Calculated properties

When the (F_S–Nb_Mo) defect complex in molybdenite (molybdenum(IV) sulfide) (P63/mmc) (2H polytype, at the measured lattice, charge 0) is calculated with r2SCAN (remark: such values missed their lab check, which had only other elements), the defect-induced change in the 3d binding energy of one molybdenum atom 4.1 Å from the center of the defect (initial-state model, relative to the perfect crystal) is -0.11 eV, the initial-state S 2p BE shift vs. the perfect crystal (avg. of 2 atoms, 4.1 Å from defect center) is 0.07 eV and the defect-induced change in the 2p binding energy of one sulfur atom 4.5 Å from the center of the defect (initial-state model, relative to the perfect crystal) is 0.15 eV.